DFT results

PBEsol ΔSCF on r²SCAN+rVV10 geometries gives a C atom (in C12H31AlN3; bonded to 3 H and C; 1.6 Å above the adsorbate-free surface's top heavy atom; one of 3 alike) of reacted Al(NEt2)3 (turned into C12H31AlN3 (with H from the slab, on O)) on α-cristobalite SiO2(101) with 4.9 single silanols per nm² (coverage 0.61 per nm²) (remark: not checked against measurements; other products may be lower) a core-level C 1s binding-energy shift (relative to C bonded to 3 H and C in gaseous Al(NEt2)3) of -0.15 eV.